| compound | symmetry | system | method | result | lab value |
|---|---|---|---|---|---|
| LiTlTe2 | I-42d, #122 | - | r2SCAN+rVV10 | computed band gap Eg 1.05 eV | - |
| barium hexaselenohypodiphosphate | P21/c, #14 | - | r2SCAN meta-GGA | elastic shear modulus 12 GPa; elastic modulus 31 GPa | - |
| monoclinic sodium carbonate | - | - | r2SCAN meta-GGA | heat of formation -1.88 eV/atom | formation enthalpy = -1130.7 kJ/mol (298.15 K) |
| rhombohedral bismuth | - | spin-paired calculation | r2SCAN meta-GGA | ρ 9.43 g cm⁻³; cohesion energy 2.28 eV/atom; density of states at the Fermi level 0.088 per eV per atom | Bi (rhombohedral, R-3m): density = 9.8 g/cm³ (298 K); Bi (trigonal, R-3m): cohesive energy = 2.17 eV per atom |